Ba3CaSe4 (space group #65), electrons as charge carriers
functional: r²SCAN+SOC
600 K Seebeck coefficient when doped to 1e+18 carriers per cubic centimeter: -582 μV K⁻¹
600 K Seebeck coefficient when doped to 1e+19 carriers per cubic centimeter: -385 μV K⁻¹
600 K Seebeck coefficient when doped to 1e+20 carriers per cubic centimeter: -200 μV K⁻¹
600 K Seebeck coefficient when doped to 1e+21 carriers per cubic centimeter: -64 μV K⁻¹

KTaB2O6 (space group #31), electrons as charge carriers
functional: HSE06+SOC
600 K Seebeck coefficient when doped to 1e+18 carriers per cubic centimeter: -644 μV K⁻¹
600 K Seebeck coefficient when doped to 1e+19 carriers per cubic centimeter: -446 μV K⁻¹
600 K Seebeck coefficient when doped to 1e+20 carriers per cubic centimeter: -256 μV K⁻¹
600 K Seebeck coefficient when doped to 1e+21 carriers per cubic centimeter: -101 μV K⁻¹

AgAuP3 (space group #12), mobile holes (h⁺)
functional: HSE06+SOC
600 K Seebeck coefficient when doped to 1e+18 carriers per cubic centimeter: 472 μV K⁻¹
600 K Seebeck coefficient when doped to 1e+19 carriers per cubic centimeter: 298 μV K⁻¹
600 K Seebeck coefficient when doped to 1e+20 carriers per cubic centimeter: 140 μV K⁻¹
600 K Seebeck coefficient when doped to 1e+21 carriers per cubic centimeter: 61 μV K⁻¹

CaLaAgF6 (space group #143), mobile holes (h⁺)
functional: HSE06+SOC
remark: The holes are so heavy that they may hop rather than move in bands, which the calculation assumes
600 K Seebeck coefficient when doped to 1e+18 carriers per cubic centimeter: 812 μV K⁻¹
600 K Seebeck coefficient when doped to 1e+19 carriers per cubic centimeter: 614 μV K⁻¹
600 K Seebeck coefficient when doped to 1e+20 carriers per cubic centimeter: 415 μV K⁻¹
600 K Seebeck coefficient when doped to 1e+21 carriers per cubic centimeter: 216 μV K⁻¹

Ba2ZnSi2O7 (space group C2/c), holes
functional: HSE06+SOC
600 K Seebeck coefficient when doped to 1e+18 carriers per cubic centimeter: 754 μV K⁻¹
600 K Seebeck coefficient when doped to 1e+19 carriers per cubic centimeter: 556 μV K⁻¹
600 K Seebeck coefficient when doped to 1e+20 carriers per cubic centimeter: 359 μV K⁻¹
600 K Seebeck coefficient when doped to 1e+21 carriers per cubic centimeter: 168 μV K⁻¹

Ba2ZnMoO6 (space group #225), mobile holes (h⁺)
functional: r²SCAN+SOC
600 K Seebeck coefficient when doped to 1e+18 carriers per cubic centimeter: 816 μV K⁻¹
600 K Seebeck coefficient when doped to 1e+19 carriers per cubic centimeter: 618 μV K⁻¹
600 K Seebeck coefficient when doped to 1e+20 carriers per cubic centimeter: 420 μV K⁻¹
600 K Seebeck coefficient when doped to 1e+21 carriers per cubic centimeter: 224 μV K⁻¹

type-II clathrate Ge, electrons as charge carriers
functional: HSE06
600 K Seebeck coefficient when doped to 1e+18 carriers per cubic centimeter: -493 μV K⁻¹
600 K Seebeck coefficient when doped to 1e+19 carriers per cubic centimeter: -298 μV K⁻¹
600 K Seebeck coefficient when doped to 1e+20 carriers per cubic centimeter: -124 μV K⁻¹

Ba3Ge6O12N2 (space group #147), electrons as charge carriers
functional: r²SCAN+SOC
600 K Seebeck coefficient when doped to 1e+18 carriers per cubic centimeter: -471 μV K⁻¹
600 K Seebeck coefficient when doped to 1e+19 carriers per cubic centimeter: -276 μV K⁻¹
600 K Seebeck coefficient when doped to 1e+20 carriers per cubic centimeter: -108 μV K⁻¹

BaSrHfZrO6 (space group P21), holes
functional: r²SCAN+SOC
600 K Seebeck coefficient when doped to 1e+18 carriers per cubic centimeter: 840 μV K⁻¹
600 K Seebeck coefficient when doped to 1e+19 carriers per cubic centimeter: 642 μV K⁻¹
600 K Seebeck coefficient when doped to 1e+20 carriers per cubic centimeter: 443 μV K⁻¹
600 K Seebeck coefficient when doped to 1e+21 carriers per cubic centimeter: 246 μV K⁻¹

NaHF2 (space group #166), electrons as charge carriers
functional: r²SCAN+SOC
600 K Seebeck coefficient when doped to 1e+18 carriers per cubic centimeter: -523 μV K⁻¹
600 K Seebeck coefficient when doped to 1e+19 carriers per cubic centimeter: -327 μV K⁻¹
600 K Seebeck coefficient when doped to 1e+20 carriers per cubic centimeter: -146 μV K⁻¹

Cd4SiS6 (space group #9), electrons as charge carriers
functional: r²SCAN+SOC
600 K Seebeck coefficient when doped to 1e+18 carriers per cubic centimeter: -394 μV K⁻¹
600 K Seebeck coefficient when doped to 1e+19 carriers per cubic centimeter: -205 μV K⁻¹
600 K Seebeck coefficient when doped to 1e+20 carriers per cubic centimeter: -70 μV K⁻¹

TlAlMo2O8 (space group #164), mobile holes (h⁺)
functional: r²SCAN+SOC
600 K Seebeck coefficient when doped to 1e+18 carriers per cubic centimeter: 814 μV K⁻¹
600 K Seebeck coefficient when doped to 1e+19 carriers per cubic centimeter: 616 μV K⁻¹
600 K Seebeck coefficient when doped to 1e+20 carriers per cubic centimeter: 418 μV K⁻¹
600 K Seebeck coefficient when doped to 1e+21 carriers per cubic centimeter: 227 μV K⁻¹